Simulation summary

formula  case  method  remark  NQCC C_Q for ²H [MHz]  quadrupole asymmetry parameter η
amorphous InGaZnO4 of low density (5.53 g/cm³)  H atom (neighbours Ga at 1.54 Å (which has 3 O); nearest O at 2.86 and 2.86 Å) at an O vacancy holding one H (charge -1; as H on metal; the missing O was bonded to 3 In and 1 Ga; nearest metals Ga at 1.9 Å, In at 2.6 Å, In at 2.7 Å, In at 3.1 Å and Ga at 3.2 Å)  r²SCAN  such values missed their lab check, which had only other elements; a learned potential made the glass; metals trap two of the electrons, and in HSE06 such forms are almost never as stable as charge +1; includes a lasting rearrangement of the glass  0.078  0.03